DFT (r2SCAN) run on Mg3IrO6 (R-3, no. 148) finished: magnetization M = 0.00 μB/atom
r2SCAN+rVV10 run on C2N3S3 (P21/c) finished: magnetization M = 0.00 μB/atom
DFT (r2SCAN) run on CrZn2 (C2/m, no. 12) finished: magnetization M = 0.00 μB/atom
r2SCAN+rVV10 run on MnCrS4 (P2/m) finished: magnetization M = 0.85 μB/atom
DFT (r2SCAN) run on LiNpMo2O8 (C2, no. 5) finished: magnetization M = 0.00 μB/atom
DFT (r2SCAN) run on V3Ru2Ga2 (R-3m, no. 166) finished: magnetization M = 0.00 μB/atom
DFT (r2SCAN) run on EuCdPb (P63mc) finished: magnetization M = 2.34 μB/atom
r2SCAN+U+rVV10 run on RbSrFe2Br8 (P1, no. 1) finished: magnetization M = 0.00 μB/atom
r2SCAN+rVV10 run on TlSrNpBr6 (P-31c, no. 163) finished: magnetization M = 0.00 μB/atom
DFT (r2SCAN) run on Sr2Ca6P (Fm-3m, no. 225) finished: magnetization M = 0.13 μB/atom
r2SCAN+U run on BaAgCoF6 (P1, no. 1) finished: magnetization M = 0.00 μB/atom
r2SCAN+U run on CsV2P5O16 (Pc) finished: magnetization M = 0.17 μB/atom